Calculated properties

| formula | symmetry | theory | result | experimental value |
|---|---|---|---|---|
| ZnPtS2 | P42/mmc | r²SCAN | mean atomic volume 19.2 Å³/atom | - |
| beta-GaSe | P6_3/mmc | r2SCAN+rVV10 | ρ_calc 5.02 g/cm^3; cohesive energy per atom 3.54 eV per atom | density 5.03 g/cm³ (hexagonal) |
| La2NiO5 | C2/c | r²SCAN | net magnetization 0.00 Bohr magnetons per atom | - |
| PtScZn2 | Fm-3m | r²SCAN | calculated band gap E_g 0.00 eV | - |